Simulation summary

Interstitial F (F_i) in low quartz (silica) (charge 0, spin 1/2, about C1 symmetry, nucleus: Si with 4 O at 1.61 to 1.62 Å, 6.52 Å from the atom with the most spin) was studied in HSE06 (remark: the isotropic part lacks core polarization), where its Fermi-contact hyperfine coupling a for silicon-29 equals -1.31 MHz and its A_dip(²⁹Si) (A∥ = A_iso + 2A_dip) equals -0.21 MHz.